Within a mean-field microkinetic model on r²SCAN+rVV10//rev-vdW-DF2 (worse than guessing on published processes), thermal ALD of CuAl on Al/Cu-terminated η2-CuAl(001) (axes b < c < a) from Cu(P(CH3)3)Cp, then AlH3(N(CH3)3) (doses: 10 Pa for 2 s then 100 Pa for 10 s, with 5 s purges) (remark: this model missed its lab check; the precursor already loosens a ligand as it lands; the model has no sink for the precursor's carbon, so any that stays limits growth; the cycles deposit an excess of the co-reactant's metal, off the film's composition, with solid Al4C3 favoured; the amount may depend on the film's assumed reach; the co-reactant alone keeps depositing its own metal) is found to have a net growth per cycle (GPC) of Al at 300 °C of 120000 atoms/nm² and a net growth per cycle (GPC) of Cu at 300 °C of 26 atoms/nm².
Within a mean-field microkinetic model on optB88-vdW//rev-vdW-DF2 (worse than guessing on published processes), thermal CoAl ALD (starting surface: Al/Co-terminated CoAl(110), precursor order: CoH(PF3)4, AlH3(N(CH3)3)) (doses: 10 Pa for 2 s then 100 Pa for 10 s, with 5 s purges) (remark: this model missed its lab check; growth from the precursor alone may be false; the cycles deposit an excess of the co-reactant's metal, with solid AlP favoured; the co-reactant alone keeps depositing its own metal; not yet steady) is found to have a net growth per cycle (GPC) of Al at 100 °C of 120000 atoms/nm², a net growth per cycle (GPC) of Al at 200 °C of 24000 atoms/nm² and a net growth per cycle (GPC) of Co at 200 °C of 0.0081 atoms/nm².
thermal ALD of NiAl on Al-terminated NiAl(100) from Ni(tmeda)Cl2, then Al(CH3)3, then H2 (doses: 10 Pa for 2 s then 100 Pa for 10 s then 100 Pa for 10 s, with 5 s purges, tmeda: tetramethylethylenediamine) was studied in a mean-field microkinetic model on optB88-vdW//rev-vdW-DF2 (worse than guessing on published processes) (remark: this model missed its lab check; growth from the precursor alone may be false; the precursor already loosens a ligand as it lands; the model has no sink for the precursor's carbon, so any that stays limits growth; saturation is unsure, as dense layers rebuild the surface; no growth of NiAl, with solid C favoured; that may be false, as this functional puts deposition too far uphill; not yet steady), where its net growth per cycle (GPC) of Al at 200 °C equals 0.027 atoms/nm² and its net growth per cycle (GPC) of Ni at 200 °C equals 0.025 atoms/nm².